Calculated properties

An O atom (bonded to 2 In and 1 Zn; to 2 In and 2 Zn without the defect; 2.23 Å from the defect) at an O vacancy (charge +2; the missing O was bonded to 2 In and 2 Zn; nearest metals In at 2.4 Å, Zn at 2.4 Å, In at 2.4 Å, Zn at 2.5 Å and Zn at 3.2 Å) in amorphous InGaZnO4 quenched at 270 K/ps was studied in r²SCAN (remark: such values missed their lab check; a learned potential made the glass), where its NQCC C_Q for ¹⁷O equals 4.55 MHz and its quadrupolar asymmetry equals 0.49.